The (101) surface of Rb2TeCl2Br4 (space group I4/m) (6.1 Å film) was studied in rev-vdW-DF2, where its ionization potential equals 6.39 eV.
The (111) surface of Rb2ReCl6 (space group Fm-3m) (17.2 Å film) was studied in GGA-PBEsol (remark: not the ground state), where its ionization potential equals 5.17 eV.
Within r²SCAN, the (100) facet of Na2AgPO4 (space group I-42m, no. 121) (12.1-Å-thick slab) is found to have an ionization potential of 4.86 eV.
The (100) surface of CsAlSe2 (space group C2/c) (10.6 Å film) was studied in r²SCAN, where its ionization potential equals 4.86 eV.
The (10-10) facet of Ba3Se2Po (space group P-3m1, no. 164) (12.3-Å-thick slab) was studied in HISS+SOC, where its ionization potential equals 4.30 eV.
The (010) surface of In2Ga3P2Sb3 (space group Cm) (8.5 Å film) was studied in PBEsol+D3(BJ), where its ionization potential equals 4.81 eV.
The (11-20) surface of FrLuSe2 (space group R-3m) (6.2 Å film) was studied in r²SCAN, where its ionization potential equals 3.92 eV.
The (010) surface of FeSbSe (space group P21/c) (12.1 Å film) was studied in WC, where its ionization potential equals 4.63 eV.
Within GGA-PBEsol, the (110) surface of triclinic CuWO4 (space group P-1) (10.3 Å film) (remark: not the ground state) is found to have an ionization potential of 6.50 eV.
Al(Ge) in a sheet of GeO (25% Al-doped) was studied in r²SCAN (remark: doubtful), where its ionization potential equals 4.17 eV.
Within GGA-PBEsol, the (10-10) surface of YAgSe2 (space group P-3m1) (13.9 Å film) is found to have an ionization potential of 5.05 eV.
A nanosheet of WMoSTe3 (space group P2_1/m, no. 11) (layer number N = 1) was studied in r²SCAN+rVV10 (remark: doubtful), where its ionization potential equals 5.35 eV.
The (100) facet of Rb2CdCl2Br2 (space group I4/mmm, no. 139) (10.4-Å-thick slab) was studied in r²SCAN+D4, where its ionization potential equals 6.31 eV.
Within vdW-DF3-opt2, the (11-20) surface of PdGaO2 (space group R-3m) (5.9 Å film) is found to have an ionization potential of 5.30 eV.
Within r²SCAN, the (010) facet of ordered AlP0.8As0.2 (space group Cm, no. 8) (5.8-Å-thick slab) is found to have an ionization potential of 5.72 eV.
Within r²SCAN+rVV10, the (100) facet of ScNbCo2Sb2 (space group Pmn2_1, no. 31) (10.5-Å-thick slab) is found to have an ionization potential of 4.17 eV.
Sb substituting for Sn in a sheet of SnSe (1 in 18) was studied in r²SCAN (remark: doubtful: the cells may differ in a second way, such as a distortion that only some of them made, so their differences needn't come from the stated change), where its ionization potential equals 3.65 eV.
Within TASK, the (11-20) facet of CdGaSbTe (space group R3m, no. 160) (4.4-Å-thick slab) is found to have an ionization potential of 5.35 eV.
Neutral Ni(Pt) in a sheet of Pt3NiO8 (simulation box of 36 atoms) was studied in GGA-PBEsol, where its ionization potential equals 7.12 eV.
The (101) facet of KGaPo2 (space group I4/mcm, no. 140) (8.2-Å-thick slab) was studied in HSE, where its ionization potential equals 4.90 eV.
The (100) facet of MgPb2SSe2 (space group Imm2, no. 44) (8.1-Å-thick slab) was studied in r²SCAN, where its ionization potential equals 4.87 eV.
Experimentally, ZnTe (cubic) has an ionisation energy of 5.76 eV (298 K, photoelectric threshold). Within rSCAN, a nanosheet of ZnTe (space group R-3m, no. 166) (3-layer) is found to have an ionization potential of 5.36 eV.
The (11-20) surface of SrLaAsS (space group R3m) (8.6 Å film) was studied in SCAN, where its ionization potential equals 3.83 eV.
A nanosheet of In2S3 was studied in r²SCAN, where its ionization potential equals 7.07 eV.
Within r²SCAN+rVV10, the (100) surface of Pb3CdS4 (space group Imm2) (6.1 Å film) is found to have an ionization potential of 4.94 eV.
A sheet of SrBiSe2F was studied in HSE (remark: doubtful: the cell's symmetry or starting geometry may have kept it from a lower structure), where its ionization potential equals 5.55 eV.
The (010) surface of SiGe (space group Cm) (5.9 Å film, hydrogen-capped) was studied in r²SCAN, where its ionization potential equals 4.84 eV.
A nanosheet of ScInS3 was studied in LDA, where its ionization potential equals 6.61 eV.
Within sX-LDA, the (100) facet of Na2CdSnS4 (space group I-4, no. 82) (12.9-Å-thick slab) is found to have an ionization potential of 6.59 eV.
The (101) facet of Au2ZnAt4 (space group I-42m, no. 121) (17.1-Å-thick slab) was studied in HSEsol, where its ionization potential equals 5.61 eV.
A nanosheet of TiSnPtSe6 (space group P312, no. 149) (layer number N = 1) was studied in LDA, where its ionization potential equals 5.83 eV.
Within r²SCAN, the (100) facet of ordered Mg0.2Cd0.8Se (space group I-4, no. 82) (4.8-Å-thick slab) is found to have an ionization potential of 6.13 eV.